Calculated properties

With r2SCAN, we obtain for the (100) surface of Cd3SeS2 (space group Imm2) (6.3 Å film) an ionization energy of 6.0 eV.